Simulation summary

LuAu4 (I4/m) | DFT (PBEsol) | density of states within about 0.4 eV of the Fermi level: 0.253 states/eV per atom